Calculated properties

r2SCAN+rVV10 run on clean monoclinic HfO2(-111) slab, surface Hf atom (bonded to 6 O, and to S of the adsorbate; 1.1 Å below the adsorbate-free surface's top heavy atom) beside intact adsorbed BuSH, adsorbed at a surface density of 0.76 × 10¹⁴ per cm² finished: shortest Hf-O bond distance = 2.08 Å, longest Hf–O bond length = 2.28 Å, r(Hf_surf–S_ads) = 2.78 Å